Computed values

A (101̄0)-oriented surface of Bi₂In₆Ni (P6̄2m) (20.6 Å thick) was studied in GGA-PBEsol (remark: doubtful), where its density of states within about 0.2 eV of the Fermi level equals 0.471 states/eV per atom. Within HSE06, a (110)-oriented film of BiTaTi₂ (roughly 12 angstroms thick) is found to have a density of states within about 0.2 eV of the Fermi level of 0.519 states/eV per atom. Within MS1, a (100)-oriented surface of PdSrP (I4₁md) (6.3 Å thick) is found to have a density of states within about 0.2 eV of the Fermi level of 0.698 states/eV per atom. Within r²SCAN, a (110)-oriented surface of Pd₂ScY (P4/mmm) (9.5 Å thick) (remark: doubtful) is found to have a density of states within about 0.2 eV of the Fermi level of 0.632 states/eV per atom. Within rev-vdW-DF2, the (010) surface of Ti3Sn (Cmcm) (5.2 Å film) is found to have a density of states within about 0.2 eV of the Fermi level of 1.910 states/eV per atom. Within optB88-vdW, Ga4AlN2P3 (R3m) is found to have a density of states within about 0.2 eV of the Fermi level of 0.058 states/eV per atom. Within r²SCAN, a (100)-oriented surface of In₆Ir₄Ba (I4̄2m) (10.5 Å thick) is found to have a density of states within about 0.2 eV of the Fermi level of 0.627 states/eV per atom. A (001)-oriented surface of Sc₃GeS₂ (Immm) (16.7 Å thick) was studied in r2SCAN+SOC, where its density of states within about 0.2 eV of the Fermi level equals 0.352 states/eV per atom. Within GGA-PBEsol, a (101̄0)-oriented surface of AuIr₂Y₃Mg₃ (P6̄2m) (19.1 Å thick) is found to have a density of states within about 0.2 eV of the Fermi level of 0.618 states/eV per atom. Within v2-sregTM, a (110)-oriented surface of Ta₂Ti₄C₅ (C2/m) (13.3 Å thick) is found to have a density of states within about 0.2 eV of the Fermi level of 0.446 states/eV per atom. Within GGA-PBEsol, a (001)-oriented surface of NbHf₄N₄ (I4/m) (4.5 Å thick) is found to have a density of states within about 0.2 eV of the Fermi level of 0.602 states/eV per atom. A (100)-oriented surface of NiPdCo (C2/m) (5.3 Å thick) was studied in GGA-PBEsol, where its density of states within about 0.2 eV of the Fermi level equals 1.140 states/eV per atom, its spin polarisation near the Fermi level equals -69.30 % and its largest spin moment on one atom equals 1.893 μB. Within LDA, the (110) surface of Co (Fm-3m) (11.0 Å film) is found to have a density of states within about 0.2 eV of the Fermi level of 1.219 states/eV per atom, a spin polarisation near the Fermi level of -69.03 % and a largest spin moment on one atom of 1.795 μB. A sheet of V2Te3 (C2/m) (2 layers) was studied in HSE06+D3(BJ), where its density of states within about 0.2 eV of the Fermi level equals 0.310 states/eV per atom. Within HSE06, the (100) surface of BaSr4Ca8 (C2/m) (12.6 Å film) is found to have a density of states within about 0.2 eV of the Fermi level of 1.026 states/eV per atom. Within GGA-PBEsol, a (100)-oriented surface of Ga₃ZnCa (I4̄m2) (4.2 Å thick) (remark: doubtful) is found to have a density of states within about 0.2 eV of the Fermi level of 0.425 states/eV per atom.